Simulation summary

PBEsol run on wz-GaN with Sc on 16.7% of all cation sites, ordered into alternate cation layers along c, stress-free conditions, Ga40Sc8N48 computational cell, 48 formula units reversing polarization by the lowest-barrier unconstrained path located (remark: not checked against measurements) finished: switching barrier = 95.7 meV per formula unit
r2SCAN run on Au diffusion in the Σ9 symmetric tilt grain boundary of fcc Cu with (221) boundary plane and [1-10] tilt axis (remark: this method missed its lab check; may depend on the cell's width) finished: migration barrier of the pair of substitutional Au and a vacancy on Cu sites (along [1-10]) = 0.75 eV, migration barrier of the Au interstitial or interstitialcy (along [1-10]) = 0.55 eV
r²SCAN-D4//ωB97X-D3(BJ) run on gas-phase dissociative electron attachment e⁻ + C5Me5H → C10H15⁻ (SMILES [CH2]C1=C(C)C(C)C(C)=C1C) + H, parent molecule: pentamethylcyclopentadiene (remark: not checked against measurements) finished: thermochemical threshold energy at 0 K = 2.98 eV
r2SCAN run on interstitial F at the (10 -6 -4 1)/(8 -6 -2 -9) asymmetric grain boundary (70°) of hcp Ru, 79 sites prescreened with a machine-learned potential, this one at rank 1 from the most stable, 0.99 solute atoms per square nanometre (remark: not checked against measurements; the solute changed the boundary's structure) finished: segregation energy from its most stable site in bulk Ru (negative if bound) = -2.70 eV
rev-vdW-DF2 run on dissociation of adsorbed Al(CH3O)I2 into adsorbed AlI2 and CH3O on the Al-terminated Al3Ta(110) surface (remark: a stray imaginary mode, so a lower structure may lie near) finished: Al-O distance in the transition state (breaking bond) = 2.65 Å, magnitude of the transition state's imaginary frequency (rigid slab) = 181 cm-1, net Bader charge on the adsorbate in the transition state = -1.30 e, zero-point correction to the forward barrier = -0.04 eV
HSE06-D3(BJ)//r²SCAN+rVV10 run on 4H-SiC(0001) with all other sites capped by H, reaction NH3(g) → NH2* + H* (dissociative adsorption) at two neighbouring top atoms (bare Si and bare Si), cell cross-section 0.98 nm² parallel to the surface (remark: r2SCAN+rVV10 missed its lab check on barriers; a spin crossing wasn't calculated; its electronic state is in doubt) finished: transition-state energy (relative to the separated reactants) = -1.79 eV
r2SCAN run on titanium-doped HfO2 in the polar Pca2_1 phase, Ti on 12.5% of cation sites, film orientation (001), biaxial strain 0%, alloy model: one Hf28Ti4O64 SQS, domain state: single, tensor axes: 1 = long axis, 3 = P direction from the fluorite reference (remark: not checked against measurements) finished: elastic constant C11 = 260 GPa, elastic constant C22 = 386 GPa, elastic constant C33 = 382 GPa, elastic constant C23 = 109 GPa, elastic constant C13 = 52 GPa, elastic constant C12 = 86 GPa
RPBE//rev-vdW-DF2 run on cubic trizinc dinitride (remark: not checked against measurements) finished: formation energy = 0.24 eV/atom; vs measured: formation enthalpy -22.6 kJ/mol (cubic, 298 K)
r²SCAN+rVV10 run on clean (010) surface of orthorhombic NiSi (Pnma, b < a and b < c), reaction MoCl5 → MoCl4* + Cl* at a full inhibitor layer of (dimethylamino)trimethylsilane (bound by SiMe3(NMe2) → SiC5H14N* + ½ H2; 0.9 per nm²), cell footprint 1.13 nm² (remark: an unconfirmed saddle; the slab has a lower form) finished: reacting Mo-Cl distance at the transition state = 2.83 Å, reacting Mo-Si distance at the transition state = 2.46 Å, reacting Cl-Si distance at the transition state = 2.82 Å
scalar-relativistic r²SCAN run on N + Ir system (two neutral atoms in free space), unrestricted formalism, lowest electronic state obtained finished: expectation value of S² (0.5 Å apart) = 2.02, expectation value of S² (0.6 Å apart) = 2.00, expectation value of S² (0.7 Å apart) = 0.00, expectation value of S² (0.8 Å apart) = 0.00, expectation value of S² (0.9 Å apart) = 0.00, expectation value of S² (1 Å apart) = 0.00
RPBE-D3//r²SCAN+rVV10 run on Ti(OiPr)4 adsorbed on bare anatase TiO2(101), coverage 0.52 per nm², reacted: split into TiC9H21O3 (on O and Ti) and C3H7O (on Ti), 1 Ti-O bond opened (remark: not checked against measurements; other products may be lower) finished: reactive adsorption energy from the gas (negative if exothermic) = -2.41 eV
TASK on r²SCAN geometries run on InP (F-43m) with Be on 3.12% of the In sites (6.1×10²⁰ cm⁻³), periodic array of neutral dopants, at the undoped r2SCAN+rVV10 lattice, no spin-orbit coupling (remark: not checked against measurements) finished: Fermi level below the valence band edge (undoped host with as many holes in rigid bands) = 0.183 eV, density of states at the Fermi level (undoped host with as many holes in rigid bands) = 5.1e+21 per eV per cm³
r²SCAN+rVV10 run on initially bare InP(110), after adsorbing 4.1 HF per nm², 1.47 nm² cell (remark: a rebuilt layer, which a real surface needn't reach; from a provisional projection) finished: mean ICOHP of the intact back bonds to P before the modification (surface In bonded to 1 F of the added atoms) = -4.89 eV, mean ICOHP of the intact back bonds to P after the modification (surface In bonded to 1 F of the added atoms) = -4.52 eV
HSE06 band edges on the r²SCAN+rVV10 line-up run on wurtzite AlN(0001) film sandwiched between two Al(111) electrodes under short-circuit boundary conditions, 10-cation-plane slab, fcc Al epitaxially strained to the slab, atomically abrupt contacts, no domain walls (remark: this method missed its lab check; an electrode reconstructed) finished: electron barrier (interface that the polarization points away from) = 2.34 eV, electron barrier (interface that the polarization points toward) = 2.43 eV, hole barrier (interface that the polarization points away from) = 3.33 eV, hole barrier (interface that the polarization points toward) = 3.24 eV
r²SCAN+rVV10 run on single W atom on free-standing graphene with a six-atom vacancy (one ring removed) whose 6 edge atoms are each terminated by one H (remark: not checked against measurements; a trap on the path costs more to leave) finished: barrier to pass through the sheet from where it lands = 0.65 eV
RPBE//r²SCAN+rVV10 run on amorphous SiO2 with 4.1 OH/nm², reaction O-SiHMe(OEt)* + H2O → O-SiHMe(OH)* + EtOH (co-reactant's ligand exchange; following O-H* + SiHMe(OEt)2 → O-SiHMe(OEt)* + EtOH; the grafted Si is bonded to one O of the surface), cell cross-section 1.45 nm² parallel to the surface (remark: not checked against measurements; one patch of a glass that a learned potential made) finished: adsorption energy before reaction (negative if bound) = -0.20 eV, reaction energy (from the separated reactants to the separated products) = -0.14 eV, reaction energy (from the separated reactants to the separated products, at the best site found) = -0.11 eV, reaction energy (from the separated reactants to the adsorbed products, before desorption) = 0.04 eV, desorption energy of the gaseous product = -0.17 eV
r²SCAN ΔSCF run on TiN(001)/a-HfO2/TiN(001) stack, Hf atom (bonded to 7 O at 2.08 to 2.83 Å; 2.3 Å from the defect's centre; 3.0 Å into the amorphous HfO2 from the electrode's outer plane) at an O vacancy (4.3 Å into the amorphous HfO2 from the electrode's outer plane) in a stack (remark: atoms' shifts narrowly missed their lab check; one small model of the interface; the stack has a lower, rebuilt form; a final state screened by an electron from the metal, up to 1 eV under the poorly screened one; the oxide's binding energies are probably too high) finished: difference of the Hf 4f binding energy from that of gaseous HfF4 (the solid's counted from the Fermi level, and the gas's from the vacuum level) = -8.13 eV
r²SCAN+rVV10 run on AlCl3 on the Ge(100)-(2×1):H surface, one H on every dimer atom, molecular adsorbate, areal density 0.78 nm⁻² (remark: not checked against measurements) finished: adsorption energy (against half a free Al2Cl6 molecule) = -0.15 eV
HSE06 run on t-phase HfO2 (space group P42/nmc) with 6.25 cation% Si, fully relaxed, single Hf30Si2O64 SQS (remark: the same calculation in r2SCAN+rVV10 missed its lab check; the tetragonal cell is distorted, and is tetragonal only on average; the cell is held, and may deform if free; functionals disagree widely) finished: mean static permittivity (at fixed strain) = 79.7, lowest principal static permittivity (at fixed strain) = 19.4, middle principal static permittivity (at fixed strain) = 41.6, highest principal static permittivity (at fixed strain) = 178.0
CCSD(T)//PBE0-D3(BJ) run on the gas-phase reaction SbF3 + NH3 → SbF2(NH2) + HF (remark: not checked against measurements) finished: reaction enthalpy at 298 K = 52.8 kJ/mol
harmonic transition-state theory on RPBE//rev-vdW-DF2 run on H loss from adsorbed MoO(NH3)Cl4 to give MoO(NH2)Cl4* and H* on β-Mo2N(001) with Mo/N termination (remark: a much lower path may exist) finished: log10 of the forward rate constant in s⁻¹ (200 °C) = -16.2, log10 of the forward rate constant in s⁻¹ (300 °C) = -11.4, log10 of the forward rate constant in s⁻¹ (400 °C) = -8.0, log10 of the backward rate constant in s⁻¹ (300 °C, per site at unit coverages) = -5.6
CCSD(T)//ωB97X-D3(BJ) run on the gas-phase dissociative ionization e⁻ + CHF2OCH3 → CH3OCHF + F⁺ + 2 e⁻, parent molecule: difluoromethyl methyl ether finished: thermochemical threshold energy at 0 K = 22.64 eV
r²SCAN on r²SCAN+rVV10 geometries run on RuAl(110) (clean surface), N atom (bonded to 2 C and Zr, and to Ru of the surface; one of 2 alike) of intact adsorbed ZrCp(NMe2)3, surface coverage 1.00 nm⁻² finished: Bader charge of N (ground state) = -1.20 e, Bader charge of N (with the core hole, counting its charge) = -1.19 e, adsorbate's gain of Bader electrons with the core hole (which overstates the charge transfer) = 0.65
scalar-relativistic ωB97M-V run on an isolated pair of neutral S and Co atoms, lowest electronic state found, relative to the separate atoms (remark: not checked against measurements) finished: interaction energy (1.1 Å apart) = 33.36 eV, interaction energy (1.2 Å apart) = 20.37 eV, interaction energy (1.3 Å apart) = 11.81 eV, interaction energy (1.4 Å apart) = 5.788 eV, interaction energy (1.5 Å apart) = 1.875 eV, interaction energy (1.6 Å apart) = -0.585 eV